First-principles data

formula, space group, method, result
Zr2O, P42/mnm, r²SCAN, average QTAIM charge of Zr 0.75 e; average QTAIM charge of O -1.50 e
YAgPo2, P-421m, r2SCAN+rVV10, average QTAIM charge of Y 1.79 e; average QTAIM charge of Ag 0.02 e; average QTAIM charge of Po -0.90 e
Ca3Ni2In3, C2/m, r²SCAN, average QTAIM charge of Ca 1.33 e; average QTAIM charge of Ni -0.81 e; average QTAIM charge of In -0.79 e
La4Ni2Sn5, C2/m, r²SCAN, average QTAIM charge of La 1.36 e; average QTAIM charge of Ni -0.60 e; average QTAIM charge of Sn -0.84 e
MgZn2Al, Cmcm, r²SCAN, average QTAIM charge of Mg 1.58 e; average QTAIM charge of Zn -0.92 e; average QTAIM charge of Al 0.25 e
Na2NpCl5, Cmcm, r2SCAN+U, average QTAIM charge of Na 0.89 e; average QTAIM charge of Np 2.12 e; average QTAIM charge of Cl -0.78 e
La4Ga2Ge5, P2/m, r²SCAN, average QTAIM charge of La 1.43 e; average QTAIM charge of Ga -0.59 e; average QTAIM charge of Ge -0.90 e
Ti3VRu2, P4/mmm, r²SCAN, average QTAIM charge of Ti 1.24 e; average QTAIM charge of V -0.48 e; average QTAIM charge of Ru -1.62 e
Sr2Pd4AgSn3, P-4m2, r²SCAN, average QTAIM charge of Sr 1.44 e; average QTAIM charge of Pd -0.80 e; average QTAIM charge of Ag -0.19 e; average QTAIM charge of Sn 0.17 e
La3FeO7, Cmcm, r2SCAN+U, average QTAIM charge of La 2.15 e; average QTAIM charge of Fe 1.96 e; average QTAIM charge of O -1.20 e
Mg5NiAg2, Pbam, r²SCAN, average QTAIM charge of Mg 1.46 e; average QTAIM charge of Ni -2.65 e; average QTAIM charge of Ag -2.34 e
K3Cd2OsO6, C2/m, r²SCAN, average QTAIM charge of K 0.82 e; average QTAIM charge of Cd 1.23 e; average QTAIM charge of Os 2.30 e; average QTAIM charge of O -1.21 e